Calculated properties

| Compound | Symmetry | Method | Minimum optical phonon frequency ω<sub>min</sub> at the Γ point (imaginary modes negative) [cm-1] |
|---|---|---|---|
| MnF<sub>3</sub> | Pm-3m, cubic | optB88-vdW | 182.7 |